First-principles data

At the MS-B86bl level, a neutral N interstitial in intermetallic SrMg$_{3}$Ag$_{2}$ (P6/mmm) (36-atom cell, μ$_{i}$ = μ$_{i}$(pure element)) (remark: doubtful: it includes the strain energy of another functional's geometry) shows a defect formation enthalpy ΔH$_{f}$ of -0.30 eV.
According to r2SCAN+rVV10+SOC, a neutral As vacancy (site 5 of 5) in InGa6As5Sb2 (Imm2) (28-atom cell, from the pure elements) has a defect formation enthalpy ΔH$_{f}$ of 3.22 eV.
At the PBEsol level, a neutral vacant Ag site (site 2 of 4) in intermetallic Ag$_{7}$Cu$_{2}$ (C2/m) (in the copper-rich limit, using a cell of 36 atoms) shows a defect formation enthalpy ΔH$_{f}$ of 1.06 eV.
At the HSE06 level, neutral Au on the Y site in yttrium gold aluminum silicide Y$_{3}$AuAl$_{3}$Si$_{2}$ (P31m) (54-atom cell, μ$_{i}$ = μ$_{i}$(pure element)) (remark: doubtful: it includes the strain energy of another functional's geometry) shows a defect formation enthalpy ΔH$_{f}$ of 2.26 eV.
According to PBEsol, a neutral vacant Si site (9-fold site) in cobalt zirconium silicide Co$_{6}$ZrSi$_{4}$ (P-6m2) (33-atom cell, μ$_{i}$ = μ$_{i}$(pure element)) has a defect formation enthalpy ΔH$_{f}$ of 4.35 eV.
According to HSE06, a neutral Te vacancy (site 1 of 3) in W3MoSe2Te6 (P-6m2) (36-atom cell, from the pure elements) (remark: doubtful: it includes the strain energy of another functional's geometry) has a defect formation enthalpy ΔH$_{f}$ of 2.65 eV.
At the SevenNet-0 (machine-learned potential) level, neutral Zr on the Sb site (9-fold site) in zirconium gallium antimonide Zr$_{2}$GaSb$_{3}$ (P-4m2) (24-atom cell, μ$_{i}$ = μ$_{i}$(pure element)) shows a defect formation enthalpy ΔH$_{f}$ of 1.67 eV.
At the PET-OMat-S (machine-learned potential) level, a neutral S vacancy (next to 1 Re and 2 W) in W3ReS4Se4 (Pmm2) (24-atom cell, from the pure elements) (remark: doubtful: it includes the strain energy of another functional's geometry) shows a defect formation enthalpy ΔH$_{f}$ of 2.21 eV.
At the PBEsol level, a neutral vacant S site (site 4 of 7) in Mg$_{2}$Zn$_{6}$S$_{7}$Se (Cm) (32-atom cell, μ$_{i}$ = μ$_{i}$(pure element)) shows a defect formation enthalpy ΔH$_{f}$ of 3.83 eV.
According to r2SCAN+SOC, a neutral vacant Cd site (site 1 of 4) in cadmium mercury zinc selenide Cd$_{4}$HgZn$_{3}$Se$_{8}$ (Cm) (32-atom cell, μ$_{i}$ = μ$_{i}$(pure element)) (remark: doubtful: it includes the strain energy of another functional's geometry) has a defect formation enthalpy ΔH$_{f}$ of 3.41 eV.
According to r2SCAN, a neutral Mn-on-Ga antisite in MnGaAl (P42/mmc) (24-atom cell, from the pure elements) has a defect formation enthalpy ΔH$_{f}$ of 1.17 eV.
According to MACE-MPA-0 (machine-learned potential), a neutral Ir interstitial in La2Ir4AsP3 (P-4m2) (30-atom cell, from the pure elements) (remark: doubtful: the cell, or its vacuum, may be too small for this result) has a defect formation enthalpy ΔH$_{f}$ of 2.26 eV.
At the BEEF-vdW level, a neutral vacant Te site (site 1 of 4) in MgCd$_{6}$Se$_{3}$Te$_{4}$ (R3m) (42-atom cell, μ$_{i}$ = μ$_{i}$(pure element)) (remark: doubtful: it includes the strain energy of another functional's geometry) shows a defect formation enthalpy ΔH$_{f}$ of 1.77 eV.
At the PET-OMat-S (machine-learned potential) level, a neutral Mg vacancy in MgIn2 (I4/mmm) (27-atom cell, Mg-rich) shows a defect formation enthalpy ΔH$_{f}$ of 0.35 eV.
At the r2SCAN level, neutral interstitial Ac in actinium iridium cobalt oxide AcIrCoO$_{6}$ (P312) (27-atom cell, μ$_{i}$ = μ$_{i}$(pure element)) (remark: doubtful: it includes the strain energy of another functional's geometry) shows a defect formation enthalpy ΔH$_{f}$ of -3.56 eV.
At the mBEEF level, a neutral Ni vacancy in HfNiP (Pnma) (24-atom cell, from the pure elements) (remark: doubtful: it includes the strain energy of another functional's geometry) shows a defect formation enthalpy ΔH$_{f}$ of 1.00 eV.
According to MACE-MPA-0 (machine-learned potential), a neutral vacant S site in Al$_{2}$SSe$_{2}$ (Imm2) (45-atom cell, μ$_{i}$ = μ$_{i}$(pure element)) has a defect formation enthalpy ΔH$_{f}$ of 2.60 eV.
According to MACE-MPA-0 (machine-learned potential), a neutral vacant Co site (next to 4 Ge) in Ca$_{2}$Co$_{4}$Ge$_{3}$P (P4mm) (40-atom cell, μ$_{i}$ = μ$_{i}$(pure element)) has a defect formation enthalpy ΔH$_{f}$ of 0.83 eV.
According to r2SCAN+rVV10, a neutral Co vacancy (site 3 of 4) in Co2GeSi (R3) (32-atom cell, from the pure elements) (remark: doubtful: the cells may be in different spin or electronic states, so their differences needn't come from the stated change) has a defect formation enthalpy ΔH$_{f}$ of 0.96 eV.
At the HSE06 level, a neutral vacant Te site in silver indium telluride AgInTe$_{2}$ (P-4m2) (32-atom cell, μ$_{i}$ = μ$_{i}$(pure element)) (remark: doubtful: it includes the strain energy of another functional's geometry) shows a defect formation enthalpy ΔH$_{f}$ of 2.22 eV.
According to PBEsol, a neutral vacant F site (next to 2 Mg) in Na$_{2}$MgAlF$_{7}$ weberite (44-atom cell, μ$_{i}$ = μ$_{i}$(pure element)) has a defect formation enthalpy ΔH$_{f}$ of 6.54 eV.
At the HSE06 level, a neutral H interstitial in intermetallic Ba$_{5}$Mg$_{4}$In$_{4}$ (P-1) (26-atom cell, μ$_{i}$ = μ$_{i}$(pure element)) (remark: doubtful: it includes the strain energy of another functional's geometry) shows a defect formation enthalpy ΔH$_{f}$ of -0.70 eV.
At the r2SCAN level, a neutral vacant Ga site (site 2 of 8) in Ga$_{8}$N$_{3}$P$_{3}$Sb$_{2}$ (Pm) (32-atom cell, μ$_{i}$ = μ$_{i}$(pure element)) (remark: doubtful: it includes the strain energy of another functional's geometry) shows a defect formation enthalpy ΔH$_{f}$ of 2.41 eV.
At the HSE06 level, a neutral Mg interstitial in Mg2Cd2S3Se (Cm) (32-atom cell, from the pure elements) (remark: doubtful: it includes the strain energy of another functional's geometry) shows a defect formation enthalpy ΔH$_{f}$ of 1.45 eV.